[r²SCAN] CrFeNi₂ (space group I4/mmm): density ρ = 8.19 g/cm^3, decomposition energy (negative if stable) = 90 meV atom⁻¹, cohesion energy = 4.37 eV per atom, density of states at the Fermi energy = 0.41 per eV per atom
[r²SCAN] Hf₂Nb₂Fe₇Rh (space group R3m): density ρ = 10.00 g/cm^3, decomposition energy (negative if stable) = 46 meV atom⁻¹, cohesion energy = 5.50 eV per atom, density of states at the Fermi energy = 0.66 per eV per atom